DFT results

Calculations on BaBiSbO6 (P312) (on the lattice of BaBiAsO6) with mBJ yield an electron effective mass m* of 0.82 m_0. With PBEsol, we obtain for RhGa2 (Fm-3m) a cell volume per atom of 16.5 A^3/atom.